a (0001)-oriented ZrCu2P2 surface (P-3m1) (6.1 Å film) was studied in DFT (LDA), where its work function Φ equals 4.64 eV.